1. CaPdPtY (space group Amm2, orthorhombic): r²SCAN CIELAB lightness L* 75, redness (a*) 0.00, CIE 1976 b* coordinate 0.00, CIELAB chroma 0.00
2. Ge2Mn3Y (space group P63/mmc, hexagonal): r²SCAN net spin moment 0.48 μB per atom